the yttrium palladium phosphide YPd8P2 in C2/m was studied in DFT (r2SCAN), where its electric field gradient V_zz at Y equals 2.62 ×10²¹ V/m², its quadrupole asymmetry parameter for yttrium equals 0.75, its electric field gradient V_zz at P equals -2.89 ×10²¹ V/m² and its quadrupole asymmetry parameter for phosphorus equals 0.67.

Zr2Ti4C3S3 in C2/c was studied in DFT (r2SCAN), where its electric field gradient V_zz at Zr equals -1.24 ×10²¹ V/m², its quadrupole asymmetry parameter for zirconium equals 0.36, its magnitude of the Zr quadrupole coupling constant equals 5.26 MHz and its Zr NQR frequency ν_NQR (highest line) equals 1.54 MHz.

Within DFT (r2SCAN), intermetallic SrNiIn5 in P4/mmm is found to have an electric field gradient V_zz at Sr of 1.51 ×10²¹ V/m², a quadrupole asymmetry parameter for strontium of 0.00, a magnitude of the Sr quadrupole coupling constant of 11.2 MHz, a Sr NQR frequency ν_NQR (highest line) of 1.86 MHz, an electric field gradient V_zz at Ni of -1.06 ×10²¹ V/m² and a quadrupole asymmetry parameter for nickel of 0.00.

the potassium bismuth plutonium oxide K2BiPuO6 in Fm-3m was studied in r2SCAN+U, where its electric field gradient V_zz at K equals 0.00 ×10²¹ V/m², its electric field gradient V_zz at O equals 8.05 ×10²¹ V/m², its quadrupole asymmetry parameter for oxygen equals 0.00, its magnitude of the O quadrupole coupling constant equals 4.98 MHz and its O NQR frequency ν_NQR (highest line) equals 1.50 MHz.

LiScBr4 in P2/m was studied in r2SCAN+rVV10, where its electric field gradient V_zz at Li equals 0.057 ×10²¹ V/m², its quadrupole asymmetry parameter for lithium equals 0.05, its magnitude of the Li quadrupole coupling constant equals 0.055 MHz, its Li NQR frequency ν_NQR (highest line) equals 0.027 MHz, its electric field gradient V_zz at Sc equals -2.88 ×10²¹ V/m² and its quadrupole asymmetry parameter for scandium equals 0.13.

the potassium zinc nickel fluoride K3Zn2NiF9 in P-3m1 was studied in r2SCAN+U, where its electric field gradient V_zz at Zn equals -0.022 ×10²¹ V/m², its quadrupole asymmetry parameter for zinc equals 0.43, its magnitude of the Zn quadrupole coupling constant equals 0.066 MHz, its Zn NQR frequency ν_NQR (highest line) equals 0.019 MHz, its electric field gradient V_zz at Ni equals 0.012 ×10²¹ V/m² and its quadrupole asymmetry parameter for nickel equals 0.29.

Within DFT (r2SCAN), triclinic CuWO4 in P-1 is found to have an electric field gradient V_zz at Cu of -16.1 ×10²¹ V/m², a quadrupole asymmetry parameter for copper of 0.07, a magnitude of the Cu quadrupole coupling constant of 85.6 MHz, a Cu NQR frequency ν_NQR (highest line) of 42.8 MHz, an electric field gradient V_zz at W of 21.1 ×10²¹ V/m² and a quadrupole asymmetry parameter for tungsten of 0.38.

Within r2SCAN+rVV10, the rubidium bismuth selenide Rb8Bi2Se in Immm is found to have an electric field gradient V_zz at Bi of -13.7 ×10²¹ V/m², a quadrupole asymmetry parameter for bismuth of 0.41, a magnitude of the Bi quadrupole coupling constant of 140 MHz, a Bi NQR frequency ν_NQR (highest line) of 23.0 MHz, an electric field gradient V_zz at Se of 7.04 ×10²¹ V/m² and a quadrupole asymmetry parameter for selenium of 0.09.

Within DFT (r2SCAN), FeCo2Ni9 in P4/mmm is found to have an electric field gradient V_zz at Fe of -0.56 ×10²¹ V/m², a quadrupole asymmetry parameter for iron of 0.00, an electric field gradient V_zz at Co of -5.62 ×10²¹ V/m², a quadrupole asymmetry parameter for cobalt of 0.00, a magnitude of the Co quadrupole coupling constant of 57.1 MHz and a Co NQR frequency ν_NQR (highest line) of 12.2 MHz.

the barium lutetium oxide Ba3Lu2O6 in I4/mmm was studied in DFT (r2SCAN), where its electric field gradient V_zz at Lu equals 33.7 ×10²¹ V/m², its quadrupole asymmetry parameter for lutetium equals 0.00, its magnitude of the Lu quadrupole coupling constant equals 2847 MHz and its Lu NQR frequency ν_NQR (highest line) equals 610 MHz.

Within r2SCAN+U, the magnesium iron tungsten oxide Mg2FeWO6 in P1 is found to have an electric field gradient V_zz at Fe of 16.6 ×10²¹ V/m², a quadrupole asymmetry parameter for iron of 0.14, an electric field gradient V_zz at W of 10.1 ×10²¹ V/m² and a quadrupole asymmetry parameter for tungsten of 0.54.

Within r2SCAN+rVV10, ordered Cs0.8K0.2At in I4/mmm is found to have an electric field gradient V_zz at K of -0.62 ×10²¹ V/m², a quadrupole asymmetry parameter for potassium of 0.00, a magnitude of the K quadrupole coupling constant of 0.898 MHz and a K NQR frequency ν_NQR (highest line) of 0.449 MHz.

Within DFT (r2SCAN), La2Pd2GeBi in P-6m2 is found to have an electric field gradient V_zz at La of -0.95 ×10²¹ V/m², a quadrupole asymmetry parameter for lanthanum of 0.00, a magnitude of the La quadrupole coupling constant of 4.72 MHz, a La NQR frequency ν_NQR (highest line) of 1.01 MHz, an electric field gradient V_zz at Ge of -3.61 ×10²¹ V/m² and a quadrupole asymmetry parameter for germanium of 0.00.

Within DFT (r2SCAN), intermetallic NdPdCd2 in Cmcm is found to have an electric field gradient V_zz at Pd of 12.9 ×10²¹ V/m², a quadrupole asymmetry parameter for palladium of 0.45, a magnitude of the Pd quadrupole coupling constant of 206 MHz, a Pd NQR frequency ν_NQR (highest line) of 59.6 MHz, an electric field gradient V_zz at Cd of -3.44 ×10²¹ V/m² and a quadrupole asymmetry parameter for cadmium of 0.71.

Ni3P2Se8 in P-3m1 was studied in r2SCAN+rVV10, where its electric field gradient V_zz at Ni equals -13.7 ×10²¹ V/m², its quadrupole asymmetry parameter for nickel equals 0.08, its magnitude of the Ni quadrupole coupling constant equals 53.7 MHz, its Ni NQR frequency ν_NQR (highest line) equals 26.9 MHz, its electric field gradient V_zz at P equals -2.88 ×10²¹ V/m² and its quadrupole asymmetry parameter for phosphorus equals 0.00.

Within DFT (r2SCAN), intermetallic CaAu2ZnAl2 in P-3m1 is found to have an electric field gradient V_zz at Ca of -0.77 ×10²¹ V/m², a quadrupole asymmetry parameter for calcium of 0.00, a magnitude of the Ca quadrupole coupling constant of 0.757 MHz, a Ca NQR frequency ν_NQR (highest line) of 0.162 MHz, an electric field gradient V_zz at Zn of 1.31 ×10²¹ V/m² and a quadrupole asymmetry parameter for zinc of 0.00.

Within DFT (r2SCAN), intermetallic PtAu8Zn2 in C2/m is found to have an electric field gradient V_zz at Zn of 1.74 ×10²¹ V/m², a quadrupole asymmetry parameter for zinc of 0.70, a magnitude of the Zn quadrupole coupling constant of 5.13 MHz and a Zn NQR frequency ν_NQR (highest line) of 1.43 MHz.

stillwellite-type PbBPO5 was studied in DFT (r2SCAN), where its electric field gradient V_zz at P equals 5.22 ×10²¹ V/m² and its quadrupole asymmetry parameter for phosphorus equals 0.87.

Within DFT (r2SCAN), Ti3CSbN in P-3m1 is found to have an electric field gradient V_zz at N of -0.12 ×10²¹ V/m², a quadrupole asymmetry parameter for nitrogen of 0.00, a magnitude of the N quadrupole coupling constant of 0.060 MHz and a N NQR frequency ν_NQR (highest line) of 0.045 MHz.

Within DFT (r2SCAN), Y3Mg3Rh2Ga in P-62m is found to have an electric field gradient V_zz at Rh of 5.40 ×10²¹ V/m², a quadrupole asymmetry parameter for rhodium of 0.00, an electric field gradient V_zz at Ga of -1.39 ×10²¹ V/m², a quadrupole asymmetry parameter for gallium of 0.00, a magnitude of the Ga quadrupole coupling constant of 5.77 MHz and a Ga NQR frequency ν_NQR (highest line) of 2.88 MHz.

the rubidium copper phosphide Rb3Cu3P2 in R-3m was studied in r2SCAN+rVV10, where its electric field gradient V_zz at Cu equals -10.4 ×10²¹ V/m², its quadrupole asymmetry parameter for copper equals 0.10, its magnitude of the Cu quadrupole coupling constant equals 55.3 MHz, its Cu NQR frequency ν_NQR (highest line) equals 27.7 MHz, its electric field gradient V_zz at P equals -0.098 ×10²¹ V/m² and its quadrupole asymmetry parameter for phosphorus equals 0.00.

Within DFT (r2SCAN), intermetallic ScPdCu4 in F-43m is found to have an electric field gradient V_zz at Sc of 0.00 ×10²¹ V/m², an electric field gradient V_zz at Pd of 0.00 ×10²¹ V/m², an electric field gradient V_zz at Cu of -2.92 ×10²¹ V/m², a quadrupole asymmetry parameter for copper of 0.00, a magnitude of the Cu quadrupole coupling constant of 15.6 MHz and a Cu NQR frequency ν_NQR (highest line) of 7.78 MHz.

Within DFT (r2SCAN), intermetallic Cr2Ni6Rh in Fmmm is found to have an electric field gradient V_zz at Cr of -0.58 ×10²¹ V/m², a quadrupole asymmetry parameter for chromium of 0.59, a magnitude of the Cr quadrupole coupling constant of 2.11 MHz, a Cr NQR frequency ν_NQR (highest line) of 1.11 MHz, an electric field gradient V_zz at Rh of -6.42 ×10²¹ V/m² and a quadrupole asymmetry parameter for rhodium of 0.53.

intermetallic PtCu2Au2 in Cmmm was studied in DFT (r2SCAN), where its electric field gradient V_zz at Cu equals -0.47 ×10²¹ V/m², its quadrupole asymmetry parameter for copper equals 0.28, its magnitude of the Cu quadrupole coupling constant equals 2.48 MHz and its Cu NQR frequency ν_NQR (highest line) equals 1.26 MHz.